First-principles data

PET-OMat-S (machine-learned potential) predicts that the (0001) surface of ZrZn3 (P63/mmc) (4.3 Å film) has a surface energy of 1.24 J/m2.